We ran HSE06 on r2SCAN geometries on an O atom (bonded to 1 In, 1 Ga and 1 Zn; to 1 In and 2 Zn without the defect; 3.28 Å from the defect) at an O vacancy (charge 0; the missing O was bonded to 2 In and 1 Ga; nearest metals In at 1.5 Å, In at 2.0 Å, Ga at 2.1 Å, Ga at 3.2 Å and Zn at 3.4 Å) in amorphous mixed oxide of indium, gallium and zinc in the atomic proportions 2:1:2 (remark: such values missed their lab check; a learned potential made the glass) and found that its ¹⁷O QCC (C_Q) is 3.74 MHz.
We ran r2SCAN with half a core hole on an O atom (neighbours Ga at 1.90 Å (which has 4 O), Zn at 1.99 Å (5 O), Ga at 2.00 Å (3 O); 2.53 Å from the defect) at an O vacancy (charge 0; the missing O was bonded to 3 Ga; nearest metals Ga at 2.2 Å, Ga at 2.3 Å, Ga at 2.3 Å, Zn at 2.8 Å and Ga at 3.1 Å) in amorphous In-Ga-Zn oxide (In:Ga:Zn = 1:4:1) (remark: such values missed their lab check; a learned potential made the glass; includes a lasting rearrangement of the glass) and found that its O K-edge onset energy relative to that of the same atom in the defect-free cell is -1.37 eV and its centre-of-gravity shift of the O K-edge absorption spectrum with respect to the same atom in the defect-free cell is -0.65 eV.
We ran DFT (r2SCAN) on an H-occupied O vacancy in amorphous Sn-Zn oxide with Sn:Zn = 2:1 (Fermi level at the conduction-band minimum, relative to ½O₂ and ½H₂) (remark: a learned potential made the glass; not checked against measurements) and found that its std. dev. of formation energy over sites, q = +1 is 0.42 eV.
We ran harmonic transition-state theory on RPBE//rev-vdW-DF2 on the elementary step Co(CH₂CHCH₂)(CO)₃* → Co(CO)₃* + CH₂CHCH₂* on the Co/Si termination of CoSi(100) in the presence of 14.1 preadsorbed Si atoms/nm² (A = 1.56 nm²) (remark: the barrier may be far too high, as the path may not begin at the reactant's lowest pose; the surface itself rearranges; DFT didn't follow the whole path; may be too fast, as any rise to the separated fragments isn't counted) and found that its log10 of the reaction probability per gas-surface collision at 300 °C is -15.3.
When Cd on Al's site in Al8SbAs7 in F-43m (an ordered alloy, on the 16e site with 3 As + 1 Sb neighbours at a mean 2.49 Å) is calculated with r2SCAN with HSE06 band edges + a polaron self-interaction correction (remark: may be too deep; this method missed its lab check), the ε(1−/0) − Ev is 0.58 eV and the Ec − ε(1−/0) is 1.07 eV.
We ran DFT (r2SCAN) on F-doped cubic SrTiO₃ (Pm-3m) with 4.17% of the O sites substituted (2.1×10²¹ cm⁻³) (periodic neutral impurities, r2SCAN lattice of the undoped host, spin-orbit coupling neglected) (remark: the same calculation in HSE06 missed its lab check; forms that distort the whole host were lower) and found that its optical effective mass for the same electron doping modeled by a rigid Fermi-level shift in the undoped host is 0.783 m0 and its ħω_p (unscreened, undoped host in the RBA, equal electron density) is 1.92 eV.
We ran hybrid DFT (HSE06) on interstitial Ir in beta-Si3N4 in P63/m (charge -2, spin 1/2, about C3h symmetry, nucleus: Si with 4 N at 1.73 to 1.75 Å, 3.09 Å from the atom with the most spin, mean of 6 alike) (remark: this charge is never the stable one; the isotropic part lacks core polarization) and found that its ²⁹Si isotropic hf coupling (Axx + Ayy + Azz)/3 is 2.15 MHz and its b(²⁹Si) (A∥ = a + 2b) is -0.34 MHz.
We ran DFT (r2SCAN) on a regular Si-Si bond with added S near the interface of SiO₂ on Si₀.₅Ge₀.₅(001) strained to Si (1.6 Å from interface 1 on the Si₀.₅Ge₀.₅ side) (remark: one site in one model; shallow levels aren't counted) and found that its stable charge from the valence band maximum to the conduction band minimum of Si₀.₅Ge₀.₅ is 0.00 e.
When an O atom (neighbours Ga at 1.91 Å (which has 4 O), Ga at 1.92 Å (4 O), Ga at 1.95 Å (5 O); 1.63 Å from the defect) at an O vacancy (charge +2; the missing O was bonded to 2 Ga and 1 Zn; nearest metals Ga at 1.8 Å, Zn at 2.4 Å, Ga at 2.5 Å, Ga at 3.2 Å and Ga at 3.5 Å) in gallium zinc oxide (amorphous, 5 Ga per 1 Zn) is calculated with LAK on r2SCAN geometries (remark: such values missed their lab check; a learned potential made the glass), the ¹⁷O QCC (C_Q) is 5.60 MHz and the quadrupolar asymmetry is 0.10.
When Y on Al's site next to a vacancy of Al in wurtzite AlN in P63mc (charge -1, spin 1, about Cs symmetry, nucleus: N with 3 Al at 1.86 to 1.88 Å, with the most spin, mean of 2 alike) is calculated with hybrid DFT (HSE06), the ¹⁴N isotropic hyperfine coupling constant is 15.6 MHz, the dipolar hyperfine coupling T of ¹⁴N (A∥ = A_iso + 2T) is 17.6 MHz, the CQ(¹⁴N) is 5.05 MHz, the η_EFG is 0.03, the site spin magnetisation (Voronoi-cell integration) is 0.769 electrons and the site-projected net spin of s character (PAW sphere) is 0.021 electrons.
We ran one-shot HSE06 on r2SCAN+rVV10 orbitals and geometries on an unsupported monoclinic θ-Al₂O₃(2̄01) film (C2/m, 6 cation layers) (hkl for a 11.8 × 2.9 × 5.6 Å cell, 2×1 in-plane cell, +2 HF per face per 41 Å²) (remark: not checked against measurements; sensitive to the arrangement of H) and found that its ionization potential change ΔI compared with the bare slab (bulk valence band top to vacuum level, both faces averaged) is -1.75 eV.
We ran r2SCAN ΔSCF on titanium at an interstitial site in 4H-SiC in No. 186 (4H polytype, charge +4, atom: C with 4 Si at 1.94 to 2.11 Å and 1 Ti at 1.97 Å, 2.0 Å from the defect) (remark: such values missed their lab check) and found that its ΔEB(C 1s) relative to the same site in the perfect lattice is 2.72 eV, its C 1s core-level binding energy shift relative to the average over C sites in the perfect crystal is 2.70 eV, its C 1s initial-state CLS vs. the equivalent site in defect-free bulk is 3.17 eV and its final-state relaxation contribution to the C 1s BE shift from the perfect-lattice value at the same site is -0.45 eV.
We ran DFT (r2SCAN) on Sc on Si's site in TiSi in Pnma (remark: not checked against measurements) and found that its Sc impurity formation energy, referenced to bulk Sc and bulk Si is 3.55 eV.
When a defect pair of aluminum replacing titanium and nitrogen replacing oxygen in anatase (TiO₂) (charge +1, C1 but nearly Cs symmetry, atom: the defect's Al, with 4 O and 1 N as neighbours) is calculated with DFT (r2SCAN), the Einstein wavenumber ν̃_E in the stiffest direction with the remaining atoms held fixed is 571 cm⁻¹, the ν̃_E (intermediate-stiffness axis, all other atoms fixed) is 475 cm⁻¹ and the Einstein wavenumber along the softest principal axis (all other atoms fixed) is 394 cm⁻¹.
When the band of the Hf-N stretch of N bonded to two C and Hf (one mode per cell) at the reacting site after the step (O)2Hf(NEtMe)2* + H2O → (O)2Hf(NEtMe)(OH)* + HNEtMe (earlier: Hf(NEtMe)4 binds at O-H and loses NEtMe as HNEtMe, then the grafted group loses NEtMe as HNEtMe to another O-H) on a-SiO₂ with 4.1 surface OH sites per nm² (simulation cell of 1.5 nm²) is calculated with DFT-PBEsol (remark: not checked against measurements; one small patch, and a learned potential made the glass; the product may have lower forms; less sure, as it couples to atoms that were held), the infrared band strength per cell for out-of-plane polarisation is 0.0 km/mol.
When oxygen impurity at the CSL Σ5 (210)[001] symmetric tilt boundary in fcc gold (0.76 nm² per solute atom) is calculated with DFT-PBEsol (remark: only its sign in r2SCAN was checked against measurements), the change in ideal work of separation per segregant atom, Rice-Wang thermodynamic model, segregant remaining at its as-fractured site (negative if embrittling) is -1.01 eV.
When an O atom (of a hydroxyl; neighbours Zn at 2.05 Å (which has 4 O), In at 2.18 Å (6 O), In at 2.22 Å (5 O); H at 1.020 Å; 1.02 Å from the defect) at interstitial H (charge +1; as a hydroxyl; nearest metals Zn at 2.2 Å, In at 2.5 Å, Zn at 2.5 Å, In at 2.5 Å and In at 2.6 Å) in amorphous In-Ga-Zn oxide (In:Ga:Zn = 5:1:6) is calculated with DFT (r2SCAN) (remark: such values missed their lab check; a learned potential made the glass), the ¹⁷O QCC (C_Q) is -3.24 MHz and the quadrupolar asymmetry is 0.43.
We ran a collision-limit estimate on r2SCAN-D4//PBE0-D3(BJ) on the gas-phase reaction NbCl5(NCMe) → NbCl5 + MeCN (NCMe: acetonitrile) (remark: not checked against measurements) and found that its upper limit of log10 k∞ (k∞ in s⁻¹) at 200 °C is 9.8, its upper limit of log10 k∞ (k∞ in s⁻¹) at 300 °C is 11.1 and its upper limit of log10 k∞ (k∞ in s⁻¹) at 400 °C is 12.0.
When thermal atomic layer deposition of Cu on Cu(111) with Cu(P(CH₃)₃)(C5H5) as precursor and CH₃CH(CH₃)OH as co-reactant (doses: 10 Pa for 2 s then 100 Pa for 10 s, with 5 s purges) is calculated with a mean-field microkinetic model on r2SCAN+rVV10//rev-vdW-DF2 (worse than guessing on published processes) (remark: this model missed its lab check; the precursor already loosens a ligand as it lands; the model has no sink for the precursor's carbon, so any that stays limits growth; no growth of Cu, with solid C favoured; that may be false, as this functional puts deposition too far uphill), the net Cu growth per cycle at 200 °C is 0.00 atoms/nm² and the net Cu growth per cycle at 300 °C is 0.0077 atoms/nm².
When the splitting of the silicon model compound Si(SiH₃)(OH)₂-SiH₃ at the Si-Si bond by HF in water (1 further explicit water, etchant at 1 mol/L, associative path) is calculated with r2SCAN-D4/SMD//B3LYP-D4 (remark: this method missed its lab check; the change with temperature is unreliable), the log₁₀(k_TST/s⁻¹) per bond (80 °C, [etchant] = 1 M) is -0.9.
We ran PBEsol on HSE06 geometries on vanadium (V, which isn't a vacancy) on B's site in BN in F-43m (charge +1, spin 1/2, about D2d symmetry) (remark: not a gapped ground state in this method) and found that its total net spin on boron atoms is 0.08 electrons, its total net spin on nitrogen atoms is 0.02 electrons and its total net spin on vanadium atoms is 0.90 electrons.
When the gas-phase addition of HF to RuO₄ to form RuO₃(OH)F is calculated with PBE0-D3(BJ)//ωB97X-D3(BJ) (remark: not checked against measurements; a species has a lower, rearranged form), the ΔH_rxn at 298 K is 87.1 kJ/mol.
We ran HSE06 ΔSCF on a Si atom (bonded to 3 N at 1.65 to 1.67 Å; 2.2 Å from the defect's centre; 2.7 Å into the amorphous Si3N4 from the interface) at an N vacancy (charge +1; 2.2 Å into the amorphous Si3N4 from the interface) in a stack of Si(111) with an overlayer of Si₃N₄ (remark: atoms' shifts narrowly missed their lab check; one small model of the interface; the frozen core made Si's shifts 12% too large in test molecules) and found that its defect-induced shift in the Si 2p binding energy of the same atom is 1.09 eV.
We ran HISS on Al on C's site next to interstitial H in C in Fd-3m (net spin 0 μB at charge 0 and 1 μB at charge -1) (remark: the pair isn't bound at some charges; one vibration describes it poorly; the carrier changes its orbital on the way; from an extrapolated curve; such barriers missed their lab check, and real ones can be far lower) and found that its electron capture barrier Eb (classical, CCD, initial charge state q = 0) is 1.38 eV and its Eb (Marcus), electron capture, q = 0 is 0.17 eV.
We ran B2GP-PLYP-D3(BJ)//ωB97X-D3(BJ) on the gas-phase dissociative electron attachment e⁻ + W(CO)4(NCMe) → W(CO)4⁻ + MeCN (NCMe: acetonitrile) (remark: not checked against measurements) and found that its thermochemical reaction threshold ΔE(0 K) is -0.32 eV.
We ran DFT (r2SCAN) on a Ga atom (bonded to 4 O at 1.81 to 1.92 Å) (the 4th highest in coupling of 6 such) in gallium zinc oxide (amorphous, 1 Ga per 1 Zn) (pristine, quenched model 3) (remark: such values missed their lab check; a learned potential made the glass) and found that its nuclear quadrupole coupling constant C_Q of ⁷¹Ga is -16.4 MHz and its quadrupolar asymmetry is 0.62.
We ran r2SCAN+rVV10 on the reaction AsH2* + H* → AsH* + H2(g) (elimination from an adsorbed fragment; the group's H leaves with the other site's H) at two bonded surface atoms (Ga-AsH2 and Sb-H) on otherwise clean (110)-oriented GaSb surface (surface supercell of 1.58 nm²) (remark: not checked against measurements; the path's product lies well above the lowest) and found that its Ea,rev (from adsorbed products) is 0.93 eV.
We ran HSE06 on r2SCAN geometries on an O atom (bonded to 2 In and 2 Zn; 3.58 Å from the defect) at an O vacancy (charge +2; the missing O was bonded to 4 In; nearest metals In at 2.4 Å, In at 2.4 Å, In at 2.7 Å, In at 2.9 Å and Zn at 3.6 Å) in indium zinc oxide (amorphous, 2 In per 1 Zn) (remark: such values missed their lab check; a learned potential made the glass) and found that its ¹⁷O QCC (C_Q) is 2.02 MHz.
When the reaction NbI5* → NbI4* + I* on Si-terminated NbSi2(10-12) precovered with 7.8 Cl per nm² (1.53 nm² cell) is calculated with harmonic transition-state theory on rev-vdW-DF2 (remark: this method missed its lab check on clean surfaces' barriers; the surface itself rearranges; the layer rearranges into a lower form than its reference; an adsorbed state may be short-lived; it may split as it lands; the layer has a lower arrangement that the search missed; counts from the reactant's rearranged layer; the top may be too high, as its layer is in a higher form than the reactant's; no saddle, as the path falls straight to the products; may be too fast, as any rise to the separated fragments isn't counted), the log10 of the forward rate constant in s⁻¹ at 200 °C is 11.2, the log10 of the forward rate constant in s⁻¹ at 300 °C is 11.4 and the log10 of the forward rate constant in s⁻¹ at 400 °C is 11.6.
We ran ωB97M-V/C-PCM//B3LYP-D4 on the scission of the B–O bond in the borosilicate glass model cluster B(OH)₂-OSi(OH)₃ by aqueous HF₂⁻ (6 additional explicit water molecules, 1 M etchant, associative mechanism) (remark: this method missed its lab check; the change with temperature is unreliable) and found that its log₁₀(k_TST/s⁻¹) per bond (80 °C, [etchant] = 1 M) is 5.7.
We ran HSE06 ΔSCF on a Si atom (bonded to 1 B at 2.08 Å and 3 Si at 2.32 to 2.37 Å; bonded to the added B; 1.9 Å into the Si from the interface) at a Si dangling bond (backed by two Si and one O) with B in place of the Si (charge 0; 0.9 Å into the Si from the interface) in a stack of HfO2 on Si(001) (remark: atoms' shifts narrowly missed their lab check; one small model of the interface; the frozen core made Si's shifts 12% too large in test molecules) and found that its defect-induced shift in the Si 2p binding energy of the same atom is -0.04 eV.
When a Ga atom (bonded to 4 O; 3.95 Å from the defect) at interstitial H (charge -1; as H on metal; nearest metals Zn at 1.6 Å, Ga at 1.7 Å, Ga at 3.2 Å, Ga at 3.5 Å and Zn at 3.6 Å) in amorphous mixed oxide of indium, gallium and zinc in the atomic proportions 2:3:1 is calculated with HSE06 on r2SCAN geometries (remark: such values missed their lab check; a learned potential made the glass; usually not the lowest form at this charge), the nuclear quadrupole coupling constant C_Q of ⁷¹Ga is 18.2 MHz.